Relaxed structures from a DFT study of Ag on Si's site in SiGe (F-43m)

They can include metastable forms and reference structures, such as a clean host or a free molecule. Learned potentials proposed many of the starting structures, and made any amorphous part.

A periodic cell (AgGe108Si107, charge -2, net moment 1 μB), relaxed in HSE06:
216
Lattice="-0.0001 0 -16.6403 16.6402 0 0.0001 0 -16.6402 0" pbc="T T T"
Ge 8.317 -13.868 -16.638
Ge 11.095 -5.546 -16.638
Ge 13.868 -2.773 -16.637
Ge 5.545 -0.002 -16.637
Si 1.382 -15.263 -15.262
Si 12.482 -15.255 -15.251
Si 4.151 -12.477 -15.251
Si 9.706 -12.483 -15.253
Si 15.25 -12.482 -15.253
Si 6.96 -9.708 -15.282
Si 12.452 -9.706 -15.281
Si 4.163 -6.933 -15.253
Si 9.706 -6.931 -15.253
Si 15.261 -6.938 -15.251
Si 1.39 -4.151 -15.263
Si 6.93 -4.159 -15.252
Si 9.706 -1.387 -15.253
Si 6.928 -15.252 -15.249
Si 1.386 -9.707 -15.249
Si 12.484 -4.162 -15.25
Si 4.157 -1.383 -15.246
Si 15.255 -1.391 -15.246
Ge 2.771 -16.632 -13.859
Ge 13.872 -16.638 -13.862
Ge 0.012 -13.869 -13.876
Ge 5.541 -13.862 -13.863
Ge 11.093 -13.87 -13.865
Ge 2.774 -11.09 -13.857
Ge 8.32 -11.096 -13.868
Ge 13.825 -11.089 -13.908
Ge -0.001 -8.324 -13.857
Ge 5.588 -8.326 -13.909
Ge 11.092 -8.319 -13.868
Ge 13.871 -5.552 -13.863
Ge 2.76 -5.544 -13.877
Ge 8.32 -5.544 -13.865
Ge 0.001 -2.782 -13.859
Ge 5.54 -2.777 -13.862
Ge 11.096 -2.773 -13.866
Ge 8.316 -0.001 -13.866
Si 9.707 -15.259 -12.48
Si 4.142 -15.228 -12.464
Si 15.255 -15.242 -12.479
Si 1.346 -12.452 -12.477
Si 6.929 -12.477 -12.472
Si 12.48 -12.482 -12.484
Si 4.209 -9.686 -12.53
Si 9.706 -9.707 -12.48
Si 15.203 -9.727 -12.531
Si 1.427 -6.96 -12.479
Si 6.932 -6.933 -12.484
Si 12.482 -6.938 -12.473
Si 4.157 -4.173 -12.479
Si 9.705 -4.156 -12.48
Si 15.27 -4.186 -12.464
Si 1.386 -1.387 -12.475
Si 6.925 -1.383 -12.478
Si 12.487 -1.391 -12.478
Ge 16.573 -11.057 -11.16
Ge 2.837 -8.357 -11.161
Ge 0.003 -16.631 -11.091
Ge 5.538 -16.632 -11.093
Ge 8.32 -13.871 -11.094
Ge 13.858 -13.87 -11.081
Ge 2.761 -13.818 -11.081
Ge 5.535 -11.09 -11.095
Ge 11.095 -11.094 -11.093
Ge 8.317 -8.32 -11.093
Ge 13.876 -8.324 -11.095
Ge 0.012 -5.597 -11.082
Ge 5.555 -5.545 -11.082
Ge 11.092 -5.543 -11.095
Ge 2.769 -2.784 -11.091
Ge 8.321 -2.765 -11.094
Ge 13.875 -2.782 -11.093
Ge 11.091 -0.009 -11.094
Si 6.941 -15.263 -9.703
Si 12.472 -15.263 -9.711
Si 1.386 -15.232 -9.707
Si 4.157 -12.454 -9.665
Si 9.706 -12.482 -9.707
Si 15.256 -12.453 -9.747
Ag 1.387 -9.708 -9.707
Si 6.928 -9.707 -9.707
Si 12.484 -9.707 -9.707
Si 4.156 -6.962 -9.749
Si 15.255 -6.961 -9.667
Si 9.706 -6.932 -9.707
Si 1.386 -4.183 -9.708
Si 6.941 -4.152 -9.712
Si 12.471 -4.151 -9.703
Si 4.154 -1.387 -9.707
Si 9.706 -1.387 -9.707
Si 15.259 -1.387 -9.707
Ge 2.77 -16.631 -8.324
Ge 13.875 -16.632 -8.322
Ge 5.556 -13.871 -8.333
Ge 11.092 -13.872 -8.32
Ge 0.012 -13.818 -8.333
Ge 2.838 -11.059 -8.254
Ge 8.317 -11.094 -8.321
Ge 13.876 -11.09 -8.32
Ge 16.572 -8.358 -8.256
Ge 5.535 -8.325 -8.32
Ge 11.095 -8.32 -8.321
Ge 2.76 -5.597 -8.334
Ge 8.32 -5.543 -8.32
Ge 13.857 -5.544 -8.333
Ge 0.003 -2.784 -8.324
Ge 5.537 -2.783 -8.322
Ge 11.091 -2.765 -8.321
Ge 8.321 -0.01 -8.321
Si 15.27 -15.229 -6.951
Si 4.142 -4.186 -6.951
Si 9.705 -15.259 -6.934
Si 4.158 -15.242 -6.936
Si 1.428 -12.454 -6.936
Si 6.932 -12.482 -6.93
Si 12.483 -12.477 -6.942
Si 4.209 -9.73 -6.885
Si 9.706 -9.707 -6.935
Si 15.203 -9.687 -6.884
Si 1.345 -6.963 -6.938
Si 6.929 -6.938 -6.942
Si 12.48 -6.933 -6.931
Si 9.707 -4.156 -6.935
Si 15.255 -4.173 -6.936
Si 1.386 -1.387 -6.94
Si 6.925 -1.391 -6.936
Si 12.488 -1.383 -6.936
Ge 0.001 -16.632 -5.556
Ge 5.541 -16.638 -5.553
Ge 13.871 -13.863 -5.552
Ge -0.001 -11.09 -5.558
Ge 2.774 -8.325 -5.559
Ge 5.541 -5.552 -5.552
Ge 2.771 -2.783 -5.556
Ge 13.872 -2.777 -5.553
Ge 2.76 -13.871 -5.537
Ge 8.32 -13.87 -5.549
Ge 5.588 -11.089 -5.506
Ge 11.092 -11.096 -5.547
Ge 8.32 -8.319 -5.547
Ge 13.825 -8.326 -5.506
Ge 0.012 -5.545 -5.539
Ge 11.092 -5.545 -5.549
Ge 8.316 -2.773 -5.549
Ge 11.097 -0.002 -5.548
Si 1.39 -15.264 -4.152
Si 6.93 -15.256 -4.163
Si 12.484 -15.252 -4.165
Si 4.163 -12.482 -4.161
Si 9.706 -12.483 -4.162
Si 15.261 -12.477 -4.164
Si 1.386 -9.708 -4.166
Si 4.151 -6.938 -4.164
Si 9.706 -6.932 -4.162
Si 15.25 -6.933 -4.162
Si 1.382 -4.152 -4.153
Si 6.928 -4.163 -4.165
Si 12.482 -4.159 -4.163
Si 4.157 -1.391 -4.169
Si 9.706 -1.387 -4.162
Si 15.255 -1.383 -4.168
Si 6.96 -9.707 -4.133
Si 12.452 -9.708 -4.133
Ge -0.001 -13.872 -2.773
Ge 5.544 -13.87 -2.773
Ge 11.096 -13.868 -2.776
Ge 2.772 -11.095 -2.776
Ge 8.333 -11.097 -2.761
Ge 13.866 -11.096 -2.773
Ge 0 -8.32 -2.776
Ge 5.546 -8.319 -2.773
Ge 11.08 -8.318 -2.761
Ge 2.773 -5.543 -2.774
Ge 8.317 -5.546 -2.777
Ge 13.868 -5.545 -2.774
Ge 0 -2.765 -2.773
Ge 5.545 -2.773 -2.778
Ge 11.094 -2.775 -2.775
Ge 2.773 -0.01 -2.772
Ge 8.319 0 -2.775
Ge 13.868 -0.001 -2.777
Si 4.159 -15.259 -1.388
Si 9.706 -15.253 -1.387
Si 15.254 -15.259 -1.386
Si 1.386 -12.482 -1.387
Si 6.932 -12.483 -1.387
Si 12.481 -12.483 -1.387
Si 4.159 -9.707 -1.387
Si 9.706 -9.707 -1.387
Si 15.254 -9.707 -1.387
Si 1.386 -6.932 -1.387
Si 6.932 -6.932 -1.387
Si 12.481 -6.931 -1.388
Si 4.159 -4.156 -1.387
Si 9.706 -4.162 -1.387
Si 15.253 -4.156 -1.388
Si 1.386 -1.387 -1.387
Si 6.932 -1.387 -1.387
Si 12.481 -1.387 -1.387
Ge 2.773 -13.871 -0.001
Ge 13.869 -13.87 0
Ge 0 -11.094 0.001
Ge 5.546 -11.096 -0.001
Ge 11.08 -11.097 -0.013
Ge 2.772 -8.32 0.001
Ge 8.332 -8.318 -0.014
Ge 13.866 -8.319 -0.001
Ge -0.001 -5.543 -0.001
Ge 5.544 -5.545 -0.001
Ge 2.773 -2.765 -0.002
Ge 8.319 -2.775 0
Ge 0 -0.009 -0.002
Ge 11.094 0 0

A periodic cell (AgGe108Si107, charge -1, net moment 2 μB), relaxed in HSE06:
216
Lattice="-0.0001 0 -16.6403 16.6402 0 0.0001 0 -16.6402 0" pbc="T T T"
Ge 8.315 -13.871 -16.639
Ge 11.088 -11.087 -16.638
Ge 2.776 -8.316 -16.637
Ge 8.335 -8.335 -16.636
Ge 5.581 -5.581 -16.638
Ge 0.023 -5.522 -16.635
Ge 2.833 -2.828 -16.579
Ge 8.316 -2.776 -16.637
Ge 5.524 -0.023 -16.633
Si 1.38 -15.264 -15.263
Si 6.922 -15.265 -15.262
Si 12.484 -15.255 -15.257
Si 4.156 -12.486 -15.258
Si 9.706 -12.484 -15.255
Si 15.255 -12.484 -15.257
Si 1.388 -9.706 -15.254
Si 6.937 -9.713 -15.251
Si 12.485 -9.706 -15.255
Si 9.713 -6.937 -15.251
Si 15.266 -6.92 -15.262
Si 12.486 -4.156 -15.258
Si 9.706 -1.388 -15.254
Si 15.263 -1.38 -15.262
Si 4.169 -6.938 -15.245
Si 1.446 -4.186 -15.227
Si 6.939 -4.169 -15.244
Si 4.189 -1.445 -15.224
Ge 0.007 -13.866 -13.866
Ge 5.543 -13.874 -13.87
Ge 11.095 -13.87 -13.869
Ge 2.774 -11.095 -13.868
Ge 8.322 -11.1 -13.865
Ge 13.87 -11.095 -13.869
Ge 0.003 -8.316 -13.868
Ge 5.551 -8.328 -13.863
Ge 11.1 -8.322 -13.865
Ge 8.328 -5.551 -13.863
Ge 13.874 -5.543 -13.87
Ge 0.023 -2.78 -13.889
Ge 11.095 -2.774 -13.868
Ge 2.78 -0.023 -13.888
Ge 8.317 -0.003 -13.867
Ge 13.866 -0.007 -13.866
Ge 2.775 -5.582 -13.831
Ge 5.584 -2.776 -13.829
Si 4.152 -15.265 -12.492
Si 9.705 -15.255 -12.484
Si 15.256 -15.256 -12.486
Si 1.387 -12.477 -12.477
Si 6.932 -12.487 -12.482
Si 12.481 -12.481 -12.484
Si 4.162 -9.713 -12.477
Si 9.708 -9.708 -12.481
Si 15.255 -9.705 -12.484
Si 1.393 -6.957 -12.456
Si 6.936 -6.936 -12.477
Si 12.487 -6.932 -12.482
Si 4.169 -4.169 -12.475
Si 9.713 -4.163 -12.477
Si 15.266 -4.152 -12.492
Si 1.39 -1.39 -12.487
Si 6.958 -1.393 -12.455
Si 12.477 -1.387 -12.477
Ge 2.775 -13.871 -11.098
Ge 8.319 -13.87 -11.094
Ge 13.868 -13.868 -11.1
Ge 0 -11.09 -11.095
Ge 5.548 -11.1 -11.092
Ge 11.095 -11.095 -11.094
Ge 2.777 -8.335 -11.079
Ge 8.322 -8.322 -11.091
Ge 13.87 -8.319 -11.095
Ge 5.551 -5.551 -11.085
Ge 0.003 -5.547 -11.097
Ge 11.1 -5.549 -11.092
Ge 2.776 -2.776 -11.097
Ge 8.335 -2.778 -11.078
Ge 13.871 -2.775 -11.098
Ge 0.003 -0.003 -11.099
Ge 5.547 -0.003 -11.097
Ge 11.09 0 -11.094
Si 1.386 -15.254 -9.71
Si 6.93 -15.255 -9.708
Si 12.478 -15.251 -9.713
Si 4.159 -12.484 -9.707
Si 9.705 -12.481 -9.708
Si 15.252 -12.478 -9.713
Si 1.386 -9.71 -9.704
Si 6.933 -9.708 -9.705
Si 12.481 -9.705 -9.708
Si 4.162 -6.937 -9.7
Si 9.708 -6.933 -9.705
Si 15.255 -6.93 -9.709
Si 1.388 -4.16 -9.708
Si 6.937 -4.163 -9.7
Si 12.484 -4.159 -9.707
Si 4.16 -1.388 -9.708
Si 9.71 -1.387 -9.704
Si 15.254 -1.386 -9.71
Ge 13.862 -16.638 -8.328
Ge 5.545 -13.87 -8.319
Ge 11.092 -13.867 -8.322
Ge 16.638 -13.862 -8.327
Ge 2.775 -11.087 -8.326
Ge 8.319 -11.095 -8.319
Ge 13.867 -11.092 -8.322
Ge 0 -8.319 -8.324
Ge 5.548 -8.322 -8.314
Ge 11.095 -8.319 -8.319
Ge 2.774 -5.546 -8.318
Ge 8.321 -5.549 -8.314
Ge 13.87 -5.545 -8.319
Ge 0 -2.772 -8.321
Ge 5.546 -2.774 -8.318
Ge 11.087 -2.775 -8.327
Ge 2.772 -0.001 -8.321
Ge 8.319 0 -8.324
Si 1.382 -12.461 -6.952
Si 12.46 -1.382 -6.953
Si 4.156 -15.255 -6.93
Si 9.7 -15.251 -6.936
Si 15.249 -15.249 -6.942
Si 6.929 -12.481 -6.932
Si 12.478 -12.478 -6.935
Si 4.159 -9.706 -6.929
Si 9.705 -9.705 -6.933
Si 15.252 -9.701 -6.935
Si 1.387 -6.937 -6.937
Si 6.931 -6.932 -6.927
Si 12.481 -6.929 -6.933
Si 4.156 -4.156 -6.927
Si 9.706 -4.159 -6.929
Si 15.254 -4.157 -6.93
Si 1.384 -1.384 -6.932
Si 6.937 -1.387 -6.937
Ge 11.086 -16.638 -5.551
Ge 16.632 -16.633 -5.555
Ge 2.766 -13.84 -5.574
Ge 16.638 -11.086 -5.551
Ge 13.838 -2.767 -5.576
Ge 8.314 -13.867 -5.546
Ge 13.864 -13.864 -5.549
Ge 5.545 -11.095 -5.543
Ge 11.092 -11.092 -5.547
Ge 2.775 -8.315 -5.541
Ge 8.319 -8.319 -5.543
Ge 13.868 -8.314 -5.546
Ge 0.007 -5.547 -5.548
Ge 5.543 -5.543 -5.54
Ge 11.095 -5.545 -5.543
Ge 2.769 -2.769 -5.539
Ge 8.315 -2.775 -5.542
Ge 5.547 -0.007 -5.548
Si 6.927 -15.256 -4.157
Si 1.38 -15.217 -4.197
Si 12.471 -15.25 -4.164
Si 4.156 -12.484 -4.159
Si 9.7 -12.478 -4.162
Si 15.25 -12.472 -4.164
Si 1.386 -9.704 -4.159
Si 6.929 -9.705 -4.158
Si 12.478 -9.701 -4.162
Si 9.705 -6.93 -4.158
Si 15.256 -6.927 -4.157
Si 12.483 -4.157 -4.159
Si 4.151 -1.379 -4.15
Si 9.704 -1.386 -4.159
Si 15.214 -1.38 -4.199
Si 4.151 -6.92 -4.147
Si 6.921 -4.152 -4.148
Si 1.378 -4.149 -4.15
Ge 2.772 -16.568 -2.848
Ge 13.859 -16.633 -2.782
Ge 5.547 -13.866 -2.766
Ge 11.086 -13.863 -2.775
Ge 16.633 -13.859 -2.781
Ge 2.772 -11.093 -2.773
Ge 8.319 -11.09 -2.773
Ge 13.863 -11.086 -2.775
Ge 0.003 -8.314 -2.77
Ge 5.546 -8.316 -2.77
Ge 11.09 -8.319 -2.773
Ge 2.779 -5.522 -2.75
Ge 8.316 -5.546 -2.77
Ge 13.866 -5.547 -2.766
Ge 5.524 -2.779 -2.75
Ge 11.093 -2.772 -2.773
Ge 16.565 -2.768 -2.849
Ge 8.315 -0.003 -2.77
Si 4.15 -15.265 -1.394
Si 9.704 -15.254 -1.387
Si 15.218 -15.218 -1.394
Si 1.384 -12.482 -1.389
Si 6.936 -12.477 -1.386
Si 12.462 -12.462 -1.391
Si 4.16 -9.706 -1.385
Si 9.71 -9.71 -1.387
Si 15.254 -9.704 -1.387
Si 6.957 -6.957 -1.38
Si 1.39 -6.925 -1.384
Si 12.477 -6.936 -1.386
Si 9.706 -4.16 -1.385
Si 15.264 -4.149 -1.396
Ag 1.417 -1.419 -1.358
Si 6.926 -1.39 -1.383
Si 12.482 -1.384 -1.389
Si 4.185 -4.184 -1.327
Ge 16.567 -16.568 0
Ge 2.769 -13.875 -0.004
Ge 13.84 -13.84 -0.007
Ge 0.001 -11.093 -0.001
Ge 5.546 -11.095 0.001
Ge 13.872 -8.315 0.002
Ge 11.095 -5.546 0.001
Ge 13.875 -2.769 -0.005
Ge 11.093 -0.001 -0.001

A periodic cell (AgGe108Si107, charge +1, net moment 2 μB), relaxed in HSE06:
216
Lattice="-0.0001 0 -16.6403 16.6402 0 0.0001 0 -16.6402 0" pbc="T T T"
Ge 11.09 -16.637 -16.639
Ge 16.544 -16.546 -16.559
Ge 2.759 -13.866 -16.639
Ge 13.842 -13.842 -16.634
Ge 11.086 -11.086 -16.637
Ge 2.775 -8.323 -16.639
Ge 8.326 -8.327 -16.637
Ge 5.571 -5.571 -16.634
Ge 0.013 -5.547 -16.638
Ge 2.868 -2.867 -16.558
Ge 8.323 -2.776 -16.638
Ge 13.865 -2.759 -16.638
Ge 5.548 -0.013 -16.638
Si 6.93 -15.254 -15.254
Si 12.475 -15.251 -15.252
Si 4.158 -12.483 -15.254
Si 9.703 -12.478 -15.253
Si 15.25 -12.475 -15.252
Si 1.386 -9.706 -15.253
Si 6.934 -9.71 -15.253
Si 12.478 -9.703 -15.253
Si 4.162 -6.938 -15.252
Si 9.71 -6.935 -15.253
Si 15.254 -6.93 -15.254
Si 6.938 -4.163 -15.252
Si 12.482 -4.159 -15.254
Si 9.706 -1.386 -15.253
Si 1.385 -15.235 -15.227
Si 1.388 -4.178 -15.226
Si 4.179 -1.388 -15.226
Si 15.234 -1.385 -15.226
Ge 5.544 -13.869 -13.868
Ge 11.088 -13.864 -13.865
Ge 2.772 -11.094 -13.868
Ge 8.318 -11.094 -13.865
Ge 13.864 -11.088 -13.865
Ge 0.001 -8.319 -13.868
Ge 5.549 -8.325 -13.865
Ge 11.094 -8.319 -13.865
Ge 8.325 -5.55 -13.865
Ge 13.869 -5.544 -13.868
Ge 0.003 -2.77 -13.862
Ge 11.094 -2.772 -13.868
Ge 2.769 -0.004 -13.862
Ge 8.319 -0.001 -13.868
Ge 13.847 -16.63 -13.846
Ge 16.63 -13.848 -13.846
Ge 2.783 -5.566 -13.846
Ge 5.566 -2.783 -13.845
Si 4.159 -15.254 -12.48
Si 9.702 -15.252 -12.481
Si 15.25 -15.25 -12.473
Si 1.388 -12.468 -12.469
Si 6.931 -12.482 -12.481
Si 12.477 -12.477 -12.481
Si 4.161 -9.711 -12.481
Si 9.706 -9.707 -12.48
Si 15.252 -9.702 -12.481
Si 1.385 -6.945 -12.469
Si 6.936 -6.936 -12.481
Si 12.482 -6.931 -12.48
Si 4.163 -4.164 -12.473
Si 9.711 -4.161 -12.481
Si 15.253 -4.16 -12.479
Si 1.386 -1.386 -12.473
Si 6.945 -1.385 -12.468
Si 12.468 -1.388 -12.469
Ge 11.084 -16.636 -11.09
Ge 16.638 -16.638 -11.092
Ge 2.773 -13.866 -11.094
Ge 8.318 -13.866 -11.094
Ge 13.861 -13.861 -11.091
Ge 5.547 -11.095 -11.094
Ge 11.092 -11.092 -11.092
Ge 16.636 -11.084 -11.09
Ge 2.777 -8.329 -11.09
Ge 8.321 -8.321 -11.092
Ge 13.866 -8.318 -11.093
Ge 5.552 -5.553 -11.091
Ge 0 -5.547 -11.094
Ge 11.095 -5.547 -11.093
Ge 2.775 -2.775 -11.092
Ge 8.329 -2.777 -11.09
Ge 13.866 -2.773 -11.094
Ge 5.547 0 -11.094
Si 1.385 -15.25 -9.71
Si 6.932 -15.254 -9.707
Si 12.473 -15.249 -9.709
Si 4.159 -12.481 -9.707
Si 9.704 -12.48 -9.707
Si 15.249 -12.473 -9.709
Si 1.386 -9.706 -9.704
Si 6.933 -9.709 -9.707
Si 12.48 -9.704 -9.707
Si 4.164 -6.94 -9.709
Si 9.708 -6.933 -9.707
Si 15.254 -6.932 -9.707
Si 1.388 -4.163 -9.71
Si 6.94 -4.164 -9.709
Si 12.481 -4.159 -9.707
Si 4.163 -1.388 -9.71
Si 9.706 -1.386 -9.704
Si 15.25 -1.385 -9.71
Ge 8.321 -16.637 -8.322
Ge 13.861 -16.637 -8.329
Ge 5.547 -13.866 -8.322
Ge 11.089 -13.864 -8.318
Ge 16.637 -13.861 -8.329
Ge 2.775 -11.092 -8.322
Ge 8.319 -11.094 -8.32
Ge 13.864 -11.089 -8.318
Ge 5.549 -8.324 -8.318
Ge 11.094 -8.319 -8.32
Ge 16.637 -8.321 -8.322
Ge 2.776 -5.552 -8.329
Ge 8.323 -5.549 -8.318
Ge 13.866 -5.547 -8.322
Ge -0.001 -2.773 -8.329
Ge 5.552 -2.776 -8.329
Ge 11.092 -2.776 -8.322
Ge 2.774 0.001 -8.329
Si 4.156 -15.257 -6.938
Si 9.703 -15.252 -6.933
Si 15.242 -15.242 -6.949
Si 1.377 -12.471 -6.943
Si 6.931 -12.482 -6.933
Si 12.477 -12.477 -6.933
Si 4.16 -9.71 -6.932
Si 9.706 -9.706 -6.933
Si 15.253 -9.703 -6.932
Si 1.396 -6.941 -6.943
Si 6.936 -6.936 -6.933
Si 12.482 -6.931 -6.932
Si 4.17 -4.17 -6.949
Si 9.71 -4.16 -6.932
Si 15.257 -4.156 -6.938
Si 1.386 -1.386 -6.947
Si 6.942 -1.396 -6.943
Si 12.471 -1.377 -6.943
Ge 5.561 -16.635 -5.566
Ge 16.633 -16.633 -5.578
Ge 2.777 -13.852 -5.566
Ge 16.636 -5.56 -5.566
Ge 2.78 -2.78 -5.578
Ge 13.851 -2.777 -5.567
Ge 11.09 -16.637 -5.547
Ge 8.317 -13.865 -5.546
Ge 13.864 -13.864 -5.548
Ge 5.547 -11.096 -5.546
Ge 11.091 -11.091 -5.546
Ge 16.638 -11.09 -5.547
Ge 2.775 -8.323 -5.547
Ge 8.322 -8.322 -5.546
Ge 13.866 -8.317 -5.546
Ge 5.549 -5.549 -5.548
Ge 11.096 -5.548 -5.546
Ge 8.323 -2.775 -5.547
Si 6.931 -15.26 -4.157
Si 1.355 -15.233 -4.188
Si 12.475 -15.248 -4.163
Si 4.152 -12.482 -4.157
Si 9.704 -12.48 -4.16
Si 15.248 -12.475 -4.163
Si 1.386 -9.706 -4.161
Si 6.933 -9.709 -4.16
Si 12.48 -9.704 -4.16
Si 4.165 -6.938 -4.163
Si 9.709 -6.933 -4.159
Si 15.26 -6.931 -4.157
Si 1.417 -4.179 -4.188
Si 6.938 -4.165 -4.163
Si 12.482 -4.153 -4.157
Si 4.181 -1.417 -4.188
Si 9.706 -1.386 -4.161
Si 15.231 -1.355 -4.189
Ge 2.826 -16.587 -2.904
Ge 16.586 -2.825 -2.904
Ge 13.856 -16.632 -2.769
Ge 5.535 -13.878 -2.779
Ge 11.089 -13.864 -2.773
Ge 16.632 -13.857 -2.769
Ge 2.771 -11.091 -2.772
Ge 8.316 -11.097 -2.775
Ge 13.864 -11.09 -2.773
Ge 0.002 -8.322 -2.772
Ge 5.549 -8.323 -2.773
Ge 11.097 -8.316 -2.774
Ge 2.781 -5.556 -2.769
Ge 8.323 -5.549 -2.773
Ge 13.877 -5.535 -2.779
Ge 5.556 -2.781 -2.769
Ge 11.091 -2.771 -2.772
Ge 8.322 -0.002 -2.772
Si 4.137 -15.277 -1.367
Si 9.705 -15.252 -1.387
Si 15.224 -15.225 -1.387
Si 1.383 -12.475 -1.387
Si 6.926 -12.487 -1.381
Si 12.465 -12.465 -1.39
Si 4.161 -9.707 -1.387
Si 9.706 -9.707 -1.386
Si 15.252 -9.705 -1.387
Si 1.39 -6.938 -1.387
Si 6.948 -6.948 -1.389
Si 12.487 -6.926 -1.381
Si 4.189 -4.188 -1.386
Si 9.707 -4.161 -1.387
Si 15.276 -4.136 -1.367
Si 6.938 -1.39 -1.387
Si 12.475 -1.383 -1.387
Ag 1.386 -1.387 -1.345
Ge 8.318 -13.869 0.001
Ge 5.544 -11.095 0.001
Ge 16.638 -11.09 0.002
Ge 13.869 -8.318 0.001
Ge 11.095 -5.544 0.001
